First-principles data

Calculations on triclinic Na₄W₅S₂₀ in No. 1 with r²SCAN+rVV10 yield a bulk modulus of 26 GPa. Calculations on monoclinic Pt₃Ag₂Au₄ in No. 8 with r²SCAN+rVV10 yield a bulk modulus of 185 GPa. With r2SCAN, we obtain for Ba4CaPt2In in I4/mcm a bulk modulus of 24 GPa. With r2SCAN, we obtain for RhPtGe in F-43m a bulk modulus of 206 GPa. With PBEsol, we obtain for tetragonal Zr₂Ge in No. 140 a bulk modulus of 130 GPa. With r2SCAN, we obtain for tetragonal Pd₅AgSe in No. 123 a bulk modulus of 147 GPa. With r²SCAN+rVV10, we obtain for KC4Bi2Se in P2/m a bulk modulus of 55 GPa. Calculations on LiY2AgTe4 in P-4 with r²SCAN+rVV10 yield a bulk modulus of 46 GPa. With r2SCAN, we obtain for monoclinic Ba₃PtZrS₆ in No. 15 a bulk modulus of 48 GPa. Calculations on AgCu4Pt3O8 in P2/m with r2SCAN yield a bulk modulus of 167 GPa. With r2SCAN, we obtain for Ni2InAl in Fm-3m a bulk modulus of 156 GPa. With r²SCAN+D4, we obtain for Ra2VO2N2H in Pnma a bulk modulus of 65 GPa. With r2SCAN, we obtain for tetragonal NaMg₃Ga₃Te₈ in No. 81 a bulk modulus of 32 GPa. With PBEsol, we obtain for tetragonal Hf₂TiOs₂Pd₂ in No. 139 a bulk modulus of 216 GPa. Calculations on trigonal CuAl₅O₉ in No. 150 with r2SCAN yield a bulk modulus of 246 GPa. With r2SCAN, we obtain for orthorhombic Sm₂TiO₅ in No. 62 a bulk modulus of 143 GPa. Calculations on rhombohedral MgNi₇Si₄O₁₆ in No. 166 with r²SCAN+U yield a bulk modulus of 220 GPa. Calculations on WMoO6 in P-1 with r²SCAN+rVV10 yield a bulk modulus of 44 GPa. Calculations on monoclinic CaPbV₂O₈ in No. 9 with r²SCAN+U yield a bulk modulus of 97 GPa. With r2SCAN, we obtain for orthorhombic IrPd₂Sb₂Te in No. 62 a bulk modulus of 123 GPa. Calculations on tetragonal HgCd₃Ge₂Si₂P₈ in No. 81 with r2SCAN yield a bulk modulus of 78 GPa. Calculations on hexagonal MgHgO₂ in No. 194 with r2SCAN yield a bulk modulus of 107 GPa. Calculations on orthorhombic CsAsSeS₅ in No. 31 with r²SCAN+rVV10 yield a bulk modulus of 12 GPa. Calculations on monoclinic Sr₃As₈Te₃ in No. 11 with r²SCAN+rVV10 yield a bulk modulus of 33 GPa. Calculations on trigonal Mg₂ZnO₃ in No. 164 with r²SCAN+rVV10 yield a bulk modulus of 178 GPa. Calculations on tetragonal CsAlTe₂ in No. 140 with r²SCAN+rVV10 yield a bulk modulus of 21 GPa. Calculations on beta-AgI with r2SCAN yield a bulk modulus of 29 GPa. In experiments on it, the bulk modulus is 24 GPa (B4, 295 K). Calculations on monoclinic LaTiClF₆ in No. 11 with r2SCAN yield a bulk modulus of 71 GPa. Calculations on Ti2V2Mo6ZnGe3C8 in Aem2 with r2SCAN yield a bulk modulus of 231 GPa. With r2SCAN, we obtain for monoclinic ReOsPt₂Ag₂ in No. 10 a bulk modulus of 219 GPa. Calculations on hexagonal NaPd₇ in No. 194 with r2SCAN yield a bulk modulus of 149 GPa. Calculations on bastnaesite La(CO₃)F with r2SCAN yield a bulk modulus of 107 GPa. Measurements on it find a bulk modulus of 105 GPa (bastnäsite, single crystal, 298 K, third-order Birch-Murnaghan fit, diamond anvil cell XRD).